Simulation summary

* dried amorphous SiO2, with strained, exposed Si and 1.4 free OH per nm², reaction O-H* + InMe3 → O-InMe2* + CH4 (first ligand exchange), A_cell = 1.45 nm²: r²SCAN+rVV10 (remark: not checked against measurements; may bind too strongly, as part of the slab is held; one patch of a glass that a learned potential made) pre-reaction adsorption energy (negative = energetically favorable) -0.85 eV
* monoclinic HfO2 (P21/c), Os on Hf's site, charge -3, spin 1/2, about C1 symmetry, nucleus: Hf with 7 O at 2.05 to 2.21 Å, 3.52 Å from the atom with the most spin, mean of 2 alike: PBEsol on HSE06 geometries (remark: this charge is never the stable one) Voronoi atomic spin population ρ 0.005 electrons